| compound | system | functional | remark | minimum segregation energy over all sites, referenced to an interstitial site in bulk TaN (negative = attractive) [eV] |
|---|---|---|---|---|
| TaN (WC prototype), (11-22) twin boundary, H interstitial | one segregated atom for every 0.84 nm² of boundary | r2SCAN | not checked against measurements | -1.52 |